Computed values

| compound | symmetry | functional | energy separation to the next valence band of the same spin [eV] |
|---|---|---|---|
| rhombohedral Na3Cr3SnS8 | R-3m | r²SCAN | 0.00 |